Relaxed structures from a DFT study of Hf on Al's site next to Y on Al's site in AlN (P63mc)

They can include metastable forms and reference structures, such as a clean host or a free molecule. Learned potentials proposed many of the starting structures, and made any amorphous part.

A periodic cell (Al148HfN150Y, charge +1), relaxed in HSE06:
300
Lattice="15.5237 0 0 -7.7618 13.4439 0 0 0 14.9044" pbc="T T T"
Al 12.463 1.874 0.002
Al -1.542 4.498 0
Al 7.749 4.499 0.001
Al 6.218 7.151 0.001
Al -6.191 12.55 0
Al 6.301 12.546 0.002
N 1.547 9.592 1.81
N -0.235 12.678 1.81
N 3.331 12.679 1.819
N 0.005 1.796 1.894
N 3.095 1.798 1.894
N 6.174 1.84 1.891
N 9.311 1.788 1.895
N 12.452 1.841 1.893
N -1.55 4.481 1.896
N 1.552 4.472 1.894
N 4.654 4.48 1.893
N 7.76 4.486 1.9
N 10.865 4.484 1.898
N -0.025 7.113 1.893
N 3.127 7.117 1.891
N -3.108 7.169 1.897
N 6.212 7.167 1.9
N 9.313 7.17 1.895
N -4.66 9.858 1.897
N -1.546 9.864 1.897
N 4.651 9.86 1.895
N 7.763 9.857 1.898
N -6.21 12.551 1.896
N -3.168 12.556 1.893
N 6.268 12.554 1.893
Al 1.553 0.898 2.483
Al 4.641 0.905 2.479
Al 13.987 0.906 2.486
Al 7.702 0.952 2.484
Al 10.915 0.979 2.499
Al 0.001 3.586 2.483
Al 3.103 3.585 2.482
Al 6.198 3.607 2.489
Al 9.311 3.597 2.489
Al 12.428 3.614 2.495
Al -1.569 6.257 2.491
Al 1.551 6.257 2.479
Al 4.67 6.254 2.489
Al 7.766 6.277 2.487
Al 10.862 6.279 2.484
Al -0.029 8.881 2.483
Al 3.123 8.884 2.484
Al -3.109 8.961 2.482
Al 6.217 8.955 2.489
Al 9.316 8.958 2.484
Al -4.681 11.647 2.491
Y 1.522 11.635 2.472
Al 7.791 11.646 2.495
Al -1.639 11.668 2.483
Al 4.752 11.653 2.499
N 1.551 0.896 4.38
N 4.656 0.897 4.38
N 7.76 0.893 4.387
N 10.868 0.894 4.39
N 13.968 0.895 4.386
N -0.002 3.585 4.38
N 3.105 3.586 4.38
N 6.209 3.589 4.385
N 9.313 3.581 4.385
N 12.417 3.588 4.389
N -1.557 6.272 4.386
N 1.552 6.274 4.38
N 4.659 6.272 4.385
N 7.762 6.275 4.382
N 10.865 6.275 4.38
N -3.103 8.965 4.38
N 0.004 8.963 4.386
N 3.1 8.964 4.387
N 6.205 8.965 4.385
N 9.313 8.962 4.38
N -4.661 11.649 4.386
N 7.763 11.65 4.389
N -1.551 11.657 4.386
N 4.655 11.655 4.39
N 1.552 11.652 4.645
Al 0.002 1.795 4.968
Al 3.103 1.794 4.966
Al 6.202 1.799 4.973
Al 9.311 1.792 4.982
Al 12.423 1.799 4.983
Al -1.55 4.482 4.973
Al 1.552 4.48 4.966
Al 4.654 4.481 4.972
Al 7.76 4.484 4.97
Al 10.864 4.485 4.971
Al -3.108 7.171 4.968
Al -0.002 7.163 4.973
Al 3.106 7.162 4.973
Al 6.21 7.169 4.97
Al 9.314 7.171 4.968
Al -4.658 9.857 4.968
Al -1.552 9.86 4.972
Al 4.654 9.858 4.982
Al 7.764 9.856 4.971
Al 6.217 12.549 4.983
Al -6.209 12.55 4.973
Al -3.113 12.551 4.973
Al 1.551 9.826 5.055
Al -0.03 12.564 5.055
Al 3.13 12.563 5.056
N 0 1.794 6.862
N 3.103 1.794 6.862
N 6.207 1.797 6.868
N 9.316 1.789 6.883
N 12.417 1.795 6.88
N -1.552 4.481 6.866
N 1.552 4.481 6.862
N 4.655 4.481 6.865
N 7.761 4.482 6.864
N 10.865 4.484 6.864
N -3.107 7.171 6.863
N -0.002 7.167 6.868
N 3.106 7.167 6.868
N 6.209 7.17 6.864
N 9.314 7.171 6.863
N 1.551 9.834 6.934
N -4.659 9.858 6.863
N -1.552 9.86 6.872
N 4.654 9.864 6.883
N 7.763 9.858 6.864
N -6.21 12.55 6.866
N -3.109 12.548 6.868
N 6.21 12.546 6.88
N -0.023 12.561 6.934
N 3.129 12.563 6.937
Al 1.553 0.898 7.449
Al 0.001 3.586 7.449
Al 3.103 3.585 7.45
Al 9.313 3.592 7.449
Al -1.556 6.273 7.449
Al 7.763 6.275 7.449
Al -3.109 8.961 7.449
Al 6.214 8.959 7.449
Al -4.661 11.65 7.449
Al 4.653 0.899 7.451
Al 7.752 0.911 7.477
Al 10.871 0.907 7.492
Al 13.977 0.9 7.452
Al 6.207 3.589 7.45
Al 12.419 3.594 7.45
Al 1.552 6.27 7.45
Al 4.659 6.271 7.45
Al 10.865 6.277 7.45
Al 3.111 8.948 7.477
Al -0.013 8.95 7.475
Al 9.315 8.961 7.45
Al -1.57 11.648 7.475
Al 7.768 11.648 7.45
Al 1.553 11.653 7.455
Al 4.668 11.651 7.492
N 1.553 0.898 9.346
N 4.653 0.899 9.345
N 13.978 0.901 9.345
N 0.001 3.586 9.346
N 3.103 3.585 9.346
N 6.208 3.588 9.346
N 9.313 3.595 9.343
N 12.418 3.593 9.344
N -1.556 6.274 9.343
N 1.552 6.271 9.345
N 4.658 6.272 9.346
N 7.763 6.275 9.344
N 10.865 6.276 9.346
N -3.11 8.96 9.344
N 6.217 8.958 9.343
N 9.315 8.962 9.346
N -4.66 11.649 9.343
N 7.767 11.648 9.344
N 7.755 0.905 9.367
N 10.867 0.898 9.399
N -0.009 8.957 9.366
N 3.108 8.953 9.367
N -1.563 11.648 9.366
N 1.556 11.655 9.383
N 4.658 11.652 9.399
Al 0.007 1.797 9.933
Al 3.103 1.795 9.933
Al 6.197 1.801 9.935
Al 9.301 1.812 9.928
Al 12.437 1.808 9.925
Al -1.55 4.485 9.928
Al 1.553 4.48 9.933
Al 4.655 4.481 9.931
Al 7.758 4.487 9.929
Al 10.866 4.488 9.931
Al -3.107 7.17 9.931
Al -0.003 7.159 9.932
Al 3.105 7.156 9.935
Al 6.212 7.165 9.929
Al 9.314 7.171 9.932
Al 1.549 9.848 9.93
Al 4.667 9.839 9.928
Al -4.659 9.858 9.931
Al -1.564 9.853 9.936
Al 7.766 9.856 9.931
Al -6.206 12.55 9.928
Al -3.117 12.552 9.932
Al -0.012 12.551 9.93
Al 6.231 12.557 9.925
Al 3.101 12.546 9.971
N 0.005 1.796 11.832
N 3.102 1.796 11.83
N 6.197 1.8 11.829
N 9.296 1.819 11.816
N 12.444 1.814 11.816
N -1.546 4.485 11.823
N 1.553 4.479 11.83
N 4.654 4.48 11.827
N 7.755 4.488 11.825
N 10.866 4.485 11.829
N -3.106 7.17 11.828
N -0.001 7.155 11.823
N 3.104 7.157 11.829
N 6.211 7.163 11.825
N 9.313 7.17 11.829
N 1.547 9.841 11.837
N 4.67 9.831 11.816
N -4.659 9.859 11.828
N -1.563 9.854 11.826
N 7.764 9.858 11.829
N -6.204 12.552 11.823
N -3.119 12.556 11.823
N -0.019 12.553 11.837
N 6.24 12.56 11.816
N 3.104 12.548 11.96
Al 10.868 0.983 12.346
Al 4.733 11.611 12.346
Al 1.556 0.897 12.415
Al 4.649 0.899 12.416
Al 7.75 0.915 12.396
Al 13.983 0.904 12.411
Al 0.002 3.589 12.415
Al 3.104 3.586 12.415
Al 6.205 3.592 12.413
Al 9.306 3.61 12.415
Al 12.427 3.608 12.41
Al -1.556 6.272 12.412
Al 1.55 6.267 12.416
Al 4.66 6.268 12.413
Al 7.762 6.275 12.415
Al 10.866 6.279 12.416
Al -0.023 8.939 12.397
Al 3.114 8.944 12.396
Al 6.226 8.944 12.415
Al -3.113 8.959 12.418
Al 9.318 8.961 12.416
Al -1.585 11.644 12.397
Al 1.489 11.616 12.397
Al 7.785 11.648 12.41
Al -4.661 11.65 12.412
N 10.873 1.095 14.244
N 4.832 11.559 14.244
N 1.553 0.896 14.314
N 4.653 0.898 14.316
N 7.761 0.924 14.29
N 13.966 0.894 14.317
N -0.001 3.587 14.314
N 3.104 3.586 14.313
N 6.207 3.595 14.31
N 9.301 3.628 14.313
N 12.432 3.631 14.306
N -1.561 6.272 14.307
N 1.551 6.271 14.316
N 4.664 6.268 14.31
N 7.765 6.277 14.312
N 10.865 6.282 14.313
N -0.045 8.918 14.284
N 3.127 8.949 14.29
N 6.24 8.931 14.313
N -3.115 8.958 14.316
N 9.32 8.958 14.313
N -4.664 11.646 14.307
N -1.614 11.636 14.284
N 7.807 11.642 14.306
N 1.417 11.574 14.355
Hf 3.16 12.581 14.719
Al 0.01 1.799 14.903
Al 3.102 1.797 14.903
Al 6.193 1.811 14.899
Al 9.276 1.863 14.899
Al 1.554 4.478 14.903
Al 4.654 4.48 14.901
Al 10.867 4.501 14.901
Al -0.015 7.143 14.901
Al 3.112 7.148 14.899
Al -3.107 7.17 14.901
Al 9.315 7.171 14.9
Al 1.518 9.729 14.863
Al 4.698 9.792 14.899
Al -4.659 9.858 14.901
Al -1.567 9.852 14.892
Al 7.778 9.851 14.901
Al -3.136 12.549 14.901
Al -0.13 12.585 14.863

A periodic cell (Al148HfN150Y, net moment 1 μB), relaxed in HSE06:
300
Lattice="15.5237 0 0 -7.7618 13.4439 0 0 0 14.9044" pbc="T T T"
Al -0.033 1.802 0.004
Al 12.443 1.801 0.005
Al -1.559 4.486 -0.001
Al 1.539 4.494 0
Al 0.005 7.146 0.002
Al -3.108 7.161 -0.001
Al 3.088 7.191 0.002
Al 9.32 7.179 0.004
Al -4.693 9.817 -0.001
Al 1.563 9.844 0.002
Al 0.048 12.529 0.003
Al 6.192 12.552 -0.001
N -0.002 1.795 1.903
N 3.112 1.785 1.895
N 9.315 1.788 1.896
N 12.424 1.797 1.903
N -1.555 4.483 1.897
N 1.552 4.479 1.9
N 4.658 4.487 1.899
N 7.76 4.489 1.897
N 10.864 4.481 1.897
N -3.105 7.17 1.898
N -0.002 7.163 1.9
N 3.099 7.172 1.901
N 6.208 7.172 1.896
N 9.317 7.171 1.902
N -4.663 9.852 1.9
N -1.549 9.857 1.895
N 1.553 9.85 1.904
N 4.656 9.859 1.898
N 7.761 9.86 1.898
N -6.214 12.545 1.9
N 0.017 12.536 1.927
N 3.11 12.549 1.901
N 6.207 12.552 1.899
N -3.119 12.517 2.049
N 6.223 1.812 2.17
Al 1.55 0.896 2.49
Al 10.873 0.896 2.487
Al 13.971 0.897 2.489
Al -0.002 3.587 2.485
Al 3.11 3.585 2.487
Al 9.308 3.583 2.482
Al 12.417 3.587 2.484
Al -1.554 6.272 2.485
Al 1.553 6.271 2.487
Al 4.654 6.281 2.485
Al 7.762 6.28 2.486
Al 10.866 6.272 2.484
Al -3.106 8.961 2.487
Al 0.006 8.954 2.489
Al 3.107 8.961 2.487
Al 6.207 8.964 2.482
Al 9.306 8.957 2.49
Al -4.699 11.623 2.54
Al -1.514 11.634 2.549
Al 1.57 11.641 2.495
Al 4.659 11.651 2.484
Al 7.752 11.651 2.485
Al 4.655 0.903 2.579
Al 7.787 0.879 2.561
Al 6.212 3.625 2.558
N 1.55 0.895 4.389
N 7.79 0.88 4.445
N 10.872 0.897 4.384
N 13.972 0.895 4.383
N -0.002 3.586 4.38
N 3.106 3.583 4.389
N 6.21 3.622 4.442
N 9.312 3.585 4.386
N 12.419 3.587 4.38
N -1.554 6.273 4.381
N 1.552 6.273 4.382
N 4.654 6.279 4.383
N 7.764 6.28 4.384
N 10.866 6.275 4.38
N -3.106 8.963 4.386
N 0 8.958 4.385
N 3.107 8.962 4.382
N 6.209 8.964 4.379
N 9.312 8.962 4.385
N -4.674 11.638 4.421
N -1.54 11.642 4.429
N 1.562 11.644 4.394
N 4.66 11.65 4.38
N 7.759 11.651 4.382
N 4.634 0.889 4.455
Al -0.004 1.795 4.966
Al 3.093 1.796 4.999
Al 6.215 1.799 4.956
Al 9.329 1.796 4.99
Al 12.422 1.795 4.967
Al -1.554 4.482 4.967
Al 1.55 4.482 4.965
Al 4.65 4.495 4.99
Al 7.77 4.495 4.99
Al 10.867 4.482 4.965
Al -3.105 7.167 4.967
Al 0 7.165 4.968
Al 3.103 7.172 4.967
Al 6.209 7.173 4.967
Al 9.315 7.171 4.968
Al -4.662 9.847 4.986
Al -1.55 9.845 4.986
Al 1.557 9.853 4.97
Al 4.658 9.859 4.967
Al 7.759 9.859 4.969
Al -6.221 12.548 4.984
Al -3.111 12.536 4.993
Al 0.018 12.536 5.006
Al 3.111 12.547 4.969
Al 6.207 12.548 4.968
N -0.004 1.796 6.86
N 3.098 1.795 6.891
N 6.211 1.795 6.871
N 9.324 1.797 6.881
N 12.422 1.795 6.861
N -1.554 4.482 6.862
N 1.547 4.484 6.858
N 4.652 4.489 6.88
N 7.768 4.488 6.881
N 10.871 4.485 6.859
N -3.105 7.167 6.862
N -0.001 7.167 6.862
N 3.103 7.172 6.862
N 6.209 7.174 6.862
N 9.316 7.171 6.863
N -1.552 9.848 6.877
N -4.659 9.853 6.877
N 1.554 9.854 6.863
N 4.658 9.86 6.864
N 7.76 9.859 6.864
N -6.215 12.547 6.875
N -3.106 12.541 6.889
N 0.005 12.541 6.895
N 3.11 12.548 6.862
N 6.209 12.548 6.864
Al 13.97 0.897 7.448
Al -0.003 3.587 7.448
Al 3.097 3.595 7.449
Al 12.419 3.587 7.449
Al -1.553 6.272 7.45
Al 1.552 6.274 7.448
Al 10.867 6.274 7.45
Al 1.541 0.897 7.45
Al 4.663 0.898 7.458
Al 7.763 0.903 7.451
Al 10.876 0.894 7.45
Al 6.21 3.586 7.451
Al 9.322 3.592 7.451
Al 4.656 6.283 7.452
Al 7.761 6.282 7.452
Al -3.107 8.954 7.453
Al 0.006 8.956 7.45
Al 3.107 8.962 7.451
Al 6.208 8.964 7.452
Al 9.309 8.961 7.453
Al -4.663 11.648 7.458
Al -1.552 11.642 7.457
Al 1.565 11.644 7.45
Al 7.756 11.65 7.454
Al 4.659 11.651 7.452
N 1.537 0.895 9.336
N 10.878 0.891 9.34
N 13.97 0.896 9.343
N -0.004 3.587 9.343
N 3.095 3.599 9.332
N 9.323 3.594 9.337
N 12.419 3.587 9.345
N -1.554 6.273 9.346
N 1.552 6.275 9.343
N 4.657 6.286 9.342
N 7.76 6.285 9.343
N 10.866 6.275 9.346
N -3.109 8.954 9.343
N 0.009 8.955 9.341
N 3.107 8.963 9.346
N 6.208 8.965 9.348
N 9.308 8.963 9.346
N 1.568 11.643 9.337
N 7.756 11.65 9.348
N 4.659 11.65 9.347
N 4.661 0.896 9.374
N 7.765 0.903 9.353
N 6.209 3.588 9.356
N -4.664 11.649 9.356
N -1.552 11.639 9.352
Al -0.008 1.796 9.931
Al 3.081 1.808 9.895
Al 9.333 1.802 9.91
Al 12.422 1.794 9.931
Al -1.554 4.482 9.933
Al 1.546 4.486 9.932
Al 4.646 4.492 9.914
Al 7.772 4.492 9.916
Al 10.87 4.484 9.935
Al -3.106 7.165 9.935
Al 0.001 7.165 9.931
Al 3.102 7.173 9.932
Al 6.208 7.174 9.935
Al 9.314 7.171 9.932
Al -4.661 9.849 9.927
Al -1.549 9.837 9.915
Al 1.556 9.856 9.934
Al 4.657 9.86 9.935
Al 7.758 9.859 9.935
Al -3.104 12.533 9.93
Al 0.015 12.539 9.898
Al 3.109 12.547 9.935
Al 6.206 12.55 9.934
Al -6.221 12.552 9.925
Al 6.22 1.801 9.953
N -0.013 1.8 11.825
N 3.055 1.822 11.769
N 9.353 1.812 11.79
N 12.427 1.799 11.824
N -1.556 4.483 11.83
N 1.54 4.488 11.827
N 4.63 4.502 11.799
N 7.784 4.503 11.8
N 10.871 4.487 11.832
N -3.106 7.165 11.832
N -0.001 7.16 11.826
N 3.097 7.177 11.826
N 6.208 7.174 11.832
N 9.318 7.174 11.825
N -4.66 9.843 11.819
N -1.547 9.819 11.803
N 1.553 9.854 11.829
N 4.656 9.861 11.832
N 7.76 9.862 11.833
N -3.099 12.516 11.845
N 0.024 12.525 11.774
N 3.107 12.549 11.832
N -6.225 12.558 11.819
N 6.204 12.552 11.83
N 6.224 1.802 11.886
Al 4.593 0.911 12.307
Al -1.502 11.609 12.337
Al 1.535 0.906 12.41
Al 7.838 0.865 12.353
Al 10.882 0.9 12.415
Al 13.968 0.899 12.417
Al -0.006 3.589 12.416
Al 3.094 3.597 12.403
Al 9.316 3.589 12.406
Al 12.419 3.586 12.417
Al 6.207 3.662 12.376
Al -1.553 6.272 12.416
Al 1.551 6.275 12.416
Al 4.648 6.287 12.417
Al 7.765 6.285 12.415
Al 10.864 6.275 12.417
Al 0.01 8.946 12.412
Al -3.106 8.956 12.41
Al 3.105 8.964 12.42
Al 6.206 8.966 12.42
Al 9.308 8.959 12.416
Al -4.696 11.631 12.385
Al 1.562 11.645 12.427
Al 4.656 11.652 12.421
Al 7.751 11.654 12.419
N 4.371 0.91 14.134
N 8.043 0.775 14.191
N 6.202 3.873 14.219
N -1.4 11.507 14.218
N 1.48 0.898 14.312
N 10.939 0.894 14.312
N 13.968 0.898 14.315
N -0.01 3.592 14.318
N 3.087 3.618 14.31
N 9.308 3.59 14.315
N 12.418 3.59 14.318
N -1.556 6.273 14.316
N 1.551 6.273 14.316
N 4.628 6.335 14.313
N 7.781 6.33 14.311
N 10.866 6.275 14.318
N 0.029 8.915 14.312
N 9.296 8.95 14.313
N -3.11 8.957 14.318
N 3.107 8.966 14.316
N 6.204 8.972 14.316
N -4.797 11.574 14.272
N 1.593 11.613 14.324
N 4.659 11.648 14.316
N 7.724 11.648 14.315
Al 2.995 1.832 14.892
Y 6.248 1.774 14.86
Al 9.406 1.783 14.891
Al 10.865 4.484 14.902
Al 4.634 4.558 14.892
Al 7.773 4.557 14.893
Al 6.205 7.183 14.896
Al -1.512 9.776 14.897
Al 4.654 9.861 14.902
Al 7.752 9.859 14.9
Al -6.268 12.548 14.897
Hf -3.03 12.521 14.893
Al 3.116 12.545 14.9

A periodic cell (Al148HfN150Y, charge -1, net moment 2 μB), relaxed in HSE06:
300
Lattice="15.5237 0 0 -7.7618 13.4439 0 0 0 14.9044" pbc="T T T"
Al -0.001 1.791 -0.001
Al 6.207 1.794 0
Al 9.31 1.795 0.003
Al 4.657 4.48 0
Al 7.761 4.481 0.004
Al 10.865 4.482 0
Al 6.209 7.167 0.003
Al 9.313 7.169 0
Al 1.546 9.856 0.025
Al -6.212 12.548 -0.001
Al 6.211 12.549 0.004
N -0.006 7.132 1.847
N -1.589 9.874 1.847
N -0.003 1.787 1.895
N 3.099 1.79 1.891
N 6.204 1.795 1.894
N 9.308 1.792 1.9
N 12.421 1.794 1.89
N -1.556 4.464 1.88
N 1.551 4.461 1.88
N 4.656 4.476 1.894
N 7.759 4.48 1.9
N 10.863 4.48 1.896
N 3.111 7.146 1.865
N -3.112 7.167 1.881
N 6.206 7.166 1.9
N 9.311 7.169 1.896
N -4.674 9.865 1.88
N 4.677 9.867 1.877
N 7.763 9.861 1.89
N -6.216 12.549 1.895
N 6.209 12.548 1.9
N -3.124 12.558 1.88
N -0.018 12.567 1.865
N 3.121 12.562 1.877
N 1.538 9.851 1.988
Al -0.087 8.913 2.424
Al 3.158 8.927 2.443
Al 1.547 11.717 2.443
Al 1.549 0.895 2.483
Al 4.651 0.899 2.481
Al 7.752 0.901 2.497
Al 10.869 0.908 2.483
Al 13.969 0.896 2.485
Al -0.004 3.58 2.48
Al 3.103 3.58 2.481
Al 6.206 3.584 2.487
Al 9.312 3.585 2.488
Al 12.417 3.583 2.481
Al -1.564 6.256 2.466
Al 1.556 6.256 2.451
Al 4.655 6.264 2.497
Al 7.76 6.273 2.488
Al 10.865 6.273 2.485
Al -3.127 8.963 2.466
Al 6.22 8.96 2.483
Al 9.311 8.963 2.481
Al -4.664 11.652 2.48
Al -1.566 11.664 2.451
Al 4.655 11.651 2.486
Al 7.76 11.65 2.485
N -1.589 6.218 4.346
N 1.575 6.23 4.331
N -0.246 8.821 4.274
N 3.288 8.856 4.315
N -3.172 8.959 4.346
N -1.579 11.694 4.331
N 1.551 11.864 4.315
N 1.548 0.895 4.38
N 4.648 0.907 4.375
N 7.741 0.919 4.393
N 10.881 0.939 4.373
N 13.969 0.895 4.383
N -0.004 3.574 4.379
N 3.109 3.572 4.375
N 6.209 3.585 4.383
N 9.31 3.589 4.383
N 12.41 3.58 4.373
N 4.666 6.245 4.393
N 7.762 6.27 4.383
N 10.86 6.271 4.381
N 6.253 8.955 4.373
N 9.305 8.958 4.373
N 4.651 11.649 4.388
N -4.67 11.654 4.379
N 7.759 11.651 4.383
Hf 1.53 9.847 4.83
Al -0.004 7.075 4.932
Al -1.638 9.904 4.932
Al -0.002 1.787 4.97
Al 3.1 1.79 4.969
Al 6.198 1.8 4.973
Al 9.308 1.795 4.969
Al 12.424 1.806 4.972
Al -1.565 4.462 4.97
Al 1.555 4.461 4.963
Al 4.657 4.469 4.973
Al 7.759 4.481 4.968
Al 10.866 4.481 4.965
Al 3.097 7.138 4.997
Al -3.098 7.175 4.951
Al 6.208 7.165 4.969
Al 9.313 7.17 4.965
Al 4.72 9.847 4.983
Al -4.681 9.859 4.97
Al 7.775 9.858 4.972
Al -6.216 12.55 4.97
Al 6.208 12.548 4.975
Al -3.121 12.562 4.963
Al -0.032 12.558 4.997
Al 3.125 12.61 4.983
N -0.017 6.851 6.786
N -1.838 10.004 6.786
N 0 1.784 6.866
N 3.101 1.791 6.866
N 6.205 1.803 6.874
N 9.312 1.806 6.873
N 12.429 1.805 6.869
N -1.583 4.419 6.866
N 1.581 4.422 6.861
N 4.663 4.473 6.874
N 7.76 4.481 6.868
N 10.861 4.481 6.867
N -3.107 7.17 6.863
N 3.117 7.161 6.902
N 6.22 7.163 6.873
N 9.31 7.167 6.867
N -4.727 9.864 6.866
N 4.772 9.86 6.87
N 7.777 9.862 6.869
N 1.953 10.091 6.9
N -6.218 12.554 6.866
N -3.142 12.603 6.861
N -0.002 12.564 6.901
N 3.163 12.647 6.87
N 6.218 12.553 6.87
Y 0.061 8.998 7.207
Al -0.001 3.577 7.444
Al 10.865 6.274 7.446
Al -4.665 11.656 7.444
Al 4.659 11.653 7.45
Al 1.552 0.897 7.451
Al 4.648 0.918 7.459
Al 7.758 0.913 7.465
Al 10.882 0.945 7.468
Al 13.971 0.898 7.452
Al 3.118 3.567 7.459
Al 6.213 3.588 7.458
Al 9.31 3.593 7.454
Al 12.405 3.574 7.461
Al -1.581 6.201 7.452
Al 1.567 6.205 7.45
Al 4.669 6.263 7.465
Al 7.766 6.267 7.454
Al -3.183 8.975 7.452
Al 3.235 8.978 7.487
Al 6.259 8.953 7.468
Al 9.297 8.957 7.461
Al -1.606 11.699 7.45
Al 7.762 11.651 7.452
Al 1.63 11.757 7.487
N 0.001 3.584 9.348
N 10.866 6.274 9.348
N -4.658 11.654 9.348
N 1.553 0.897 9.35
N 4.656 0.904 9.357
N 7.762 0.91 9.364
N 10.871 0.915 9.367
N 13.971 0.899 9.353
N 3.111 3.581 9.357
N 6.213 3.588 9.356
N 9.314 3.591 9.353
N 12.415 3.587 9.359
N -1.556 6.268 9.357
N 1.558 6.266 9.358
N 4.668 6.268 9.364
N 7.766 6.271 9.353
N -3.112 8.963 9.357
N 3.144 8.956 9.387
N 6.228 8.958 9.367
N 9.313 8.959 9.359
N -1.557 11.662 9.358
N 1.566 11.69 9.387
N 4.66 11.654 9.359
N 7.764 11.651 9.353
N 0.019 8.974 9.51
Al 0.001 1.793 9.933
Al 3.103 1.792 9.94
Al 6.208 1.798 9.941
Al 9.315 1.801 9.944
Al 12.425 1.799 9.946
Al -1.551 4.48 9.937
Al 1.554 4.477 9.936
Al 4.66 4.479 9.941
Al 7.763 4.483 9.941
Al 10.866 4.485 9.938
Al -3.103 7.172 9.932
Al 3.11 7.167 9.943
Al 6.217 7.167 9.944
Al 9.317 7.168 9.938
Al -4.659 9.862 9.936
Al 1.579 9.875 9.95
Al 7.77 9.861 9.946
Al -6.209 12.549 9.933
Al -3.108 12.552 9.936
Al 0 12.555 9.943
Al 6.213 12.55 9.934
Al 0.004 7.172 9.954
Al -1.549 9.862 9.954
Al 4.678 9.862 9.956
Al 3.117 12.565 9.956
N 0.001 1.791 11.831
N 3.102 1.792 11.835
N 6.207 1.797 11.837
N 9.315 1.799 11.839
N 12.423 1.795 11.84
N -1.553 4.475 11.832
N 1.554 4.473 11.832
N 4.659 4.479 11.837
N 7.762 4.482 11.838
N 10.865 4.482 11.835
N -3.108 7.169 11.83
N 3.109 7.169 11.846
N 6.215 7.169 11.839
N 9.314 7.169 11.835
N -4.663 9.862 11.832
N 7.765 9.862 11.84
N -6.211 12.55 11.831
N -3.112 12.555 11.832
N 0.001 12.552 11.846
N 6.214 12.551 11.832
N 0.001 7.153 11.857
N -1.568 9.869 11.857
N 1.579 9.875 11.86
N 4.67 9.862 11.854
N 3.114 12.558 11.854
Al 1.551 0.896 12.419
Al 4.655 0.9 12.418
Al 7.761 0.902 12.418
Al 10.868 0.906 12.424
Al 13.974 0.897 12.42
Al 0 3.582 12.415
Al 3.106 3.583 12.418
Al 6.21 3.586 12.424
Al 9.314 3.588 12.425
Al 12.418 3.587 12.419
Al -1.557 6.269 12.414
Al 1.556 6.265 12.417
Al 4.662 6.271 12.418
Al 7.764 6.273 12.425
Al 10.866 6.274 12.419
Al -3.112 8.962 12.414
Al 0.009 8.969 12.387
Al 3.111 8.966 12.432
Al 6.218 8.96 12.424
Al 9.315 8.962 12.419
Al -4.66 11.654 12.415
Al -1.559 11.66 12.417
Al 1.558 11.656 12.432
Al 4.665 11.657 12.424
Al 7.763 11.654 12.42
N 1.55 0.896 14.315
N 4.655 0.901 14.313
N 7.76 0.906 14.311
N 10.864 0.904 14.317
N 13.971 0.895 14.317
N -0.002 3.579 14.309
N 3.107 3.582 14.313
N 6.21 3.586 14.319
N 9.312 3.587 14.321
N 12.414 3.584 14.313
N -1.564 6.265 14.305
N 1.558 6.261 14.306
N 4.665 6.269 14.311
N 7.762 6.272 14.321
N 10.861 6.271 14.314
N -3.119 8.958 14.305
N 0.003 8.965 14.315
N 3.103 8.964 14.341
N 6.215 8.958 14.317
N 9.31 8.96 14.313
N -4.664 11.653 14.309
N -1.561 11.663 14.306
N 1.553 11.65 14.341
N 4.663 11.656 14.315
N 7.76 11.653 14.317
Al 3.103 1.792 14.902
Al 12.419 1.795 14.902
Al -1.555 4.476 14.895
Al 1.551 4.471 14.895
Al -3.11 7.168 14.894
Al -0.003 7.156 14.867
Al 3.108 7.157 14.887
Al -4.664 9.861 14.895
Al -1.566 9.864 14.867
Al 4.668 9.864 14.894
Al 7.763 9.859 14.902
Al -3.115 12.553 14.895
Al -0.01 12.559 14.887
Al 3.114 12.556 14.895
